First-principles data

When Si(OEt)4 adsorbed on bare W(110) (molecular adsorption, coverage 0.88 nm⁻²) is calculated with r2SCAN+rVV10 (remark: partly dissociated, with a bond stretched by over 18%; at best metastable, as a reacted form is lower in r2SCAN+rVV10), the shortest bond from adsorbate Si to surface W is 2.57 angstrom, the shortest bond from adsorbate O to surface W is 2.18 angstrom, the largest Δd(Si-O) on adsorption is 0.365 angstrom, the largest Δd(C-O) on adsorption is 0.024 angstrom and the largest Δd(C-H) on adsorption is 0.022 angstrom.